First-principles data

Formula	System	Method	Remark	Fermi level, counted upwards from the conduction band minimum, at which the ion takes two electrons and parts into a neutral O vacancy and a distant ion (charge +1) [eV]
single F-for-O substitution in an amorphous oxide with cation composition In:Ga:Zn = 4:1:1	In–O bond distances of 2.08, 2.12 and 2.13 Å at this oxygen site before the defect is introduced	HISS	a learned potential made the glass; not checked against measurements; one site in one model; includes a lasting rearrangement of the glass	0.52